Simulation summary

According to HSE06, the RbICl(100) surface (space group P-1) (9.1 Å thick) has a surface energy of 0.1 J/m2.